We ran r2SCAN+rVV10 on an Ag(100)/LaN(100) stack (remark: this method failed a lab check: work of separation) and found that its work of separation (WoS) is 1.07 J m-2.

When a (105) slab of CaZr2Ir2 intermetallic in I4/mmm is calculated with r2SCAN meta-GGA, the surface formation energy is 1.5 J m-2.

When a (100) slab of radium copper oxide RaCu2O2 in I4_1/amd is calculated with r2SCAN meta-GGA, the surface formation energy is 0.6 J m-2.

We ran r2SCAN+rVV10 on a Na(110)/Th(110) stack, lattice match 4 and found that its work of separation (WoS) is 0.899 J m-2, its minimum interfacial distance is 3.68 angstrom and its CPD is -0.248 eV.

We ran r2SCAN+rVV10 with HSE06 band edges on a Cu(111)/GaSe(0001) (P6_3/mmc) stack (remark: this method failed a lab check: a barrier's change between two metals on one substrate) and found that its n-type SBH is 0.438 eV and its p-type SBH is 1.36 eV. In experiments on Cu on GaSe, the Schottky barrier for holes is 0.68 eV (single crystal, internal photoemission).

We ran r2SCAN+rVV10 on an orthorhombic BaTiO3(010)/LaRhO3(001) stack and found that its work of separation (WoS) is 3.00 J m-2, its minimum interfacial distance is 2.04 angstrom and its interfacial dipole is -0.162 eV.

We ran r2SCAN+rVV10 on an Ag(111)/Na2Te(111) stack (remark: this method failed a lab check: work of separation) and found that its work of separation (WoS) is 0.531 J m-2.

When the Sr2B2O5(100)/Si(110) interface, lattice match 2 is calculated with r2SCAN+rVV10 with HSE06 band edges, the valence band offset of Sr2B2O5 with respect to Si is -3.60 eV and the conduction band offset of Sr2B2O5 with respect to Si is 1.45 eV.